r2SCAN+rVV10 run on one In adatom on freestanding perfect 1H-MoS2 monolayer with the in-plane lattice expanded by 2% biaxially, relaxed adsorption geometry (remark: the spin state depends on the k-mesh) finished: Hirshfeld moment of In = 0.00 μB, net spin moment = 1 μB